Computed values

Formula & Space group & System & Method & Remark & Density of states N(E) averaged over approximately E_F ± 0.4 eV [states/eV per atom] \\
\hline
TiNb2CN2 & P-3m1 & - & DFT (PBE) & - & 0.436 \\
Ga3AlN3P & P3m1 & substitutional Si impurity at the Ga site (site 1 of 3), 8.33% Si substitution & DFT (PBEsol) & - & 0.106 \\
PbGe & F-43m & neutral H at an interstitial site, simulation box of 32 atoms & DFT (r2SCAN) & doubtful: the k-mesh, or the interpolation on it, may be too coarse & 0.149 \\
AuNiO2 & P-4m2 & Cl substituting for O (next to 4 Ni), 6.25% Cl & DFT (PBEsol) & - & 0.639 \\